We ran one-shot HSE06 on r2SCAN+rVV10 orbitals and geometries on a freestanding Hf0.5Zr0.5O2 membrane with (211) faces and 3 cation layers, derived from the antipolar orthorhombic Pbca polymorph (10.0 x 5.2 x 5.1 Å reference cell for hkl, interleaved Hf and Zr planes, uncovered surfaces) (remark: not checked against measurements; the k-mesh can miss a band edge) and found that its electron affinity from the bulk CBM, averaged over both surfaces is 2.54 eV.

We ran HSE06 on r2SCAN+rVV10 geometries on a free-standing (100) film of 6 cation layers cut from polar orthorhombic (Pca21) ZrO2 (polar axis c, with 1 × (O replaced by 2 Cl) on each face per 26 Å² cell) (remark: not checked against measurements; the k-mesh can miss a band edge) and found that its electron affinity from the bulk CBM, averaged over both surfaces is 3.76 eV.